[AM05] AlHgZn2Sr2 (P-6m2, No. 187) (remark: doubtful: the cell and its end members may not have kept one structure): ΔH_mix relative to Sr2Zn3Al (P-6m2) and Sr2Hg3Al (P-6m2) = 0.619 meV per atom